Calculated properties

Q: What does r2SCAN give for InTaO3 [No. 12]?
A: The elastic constant (C11) is 135 GPa, the elastic constant (C12) is 49.0 GPa, the elastic constant (C13) is 34.0 GPa, the elastic constant (C22) is 104 GPa, the elastic constant (C23) is 10.0 GPa and the elastic constant (C33) is 34.3 GPa.